DFT results

compound & symmetry & case & theory & softest optical mode frequency at q = 0 (negative if unstable) [cm-1] \\
\hline
GeC$_{2}$N$_{2}$S$_{2}$ & #2 & lattice parameters set to SnC$_{2}$N$_{2}$S$_{2}$ values & rVV10 & 31.33 \\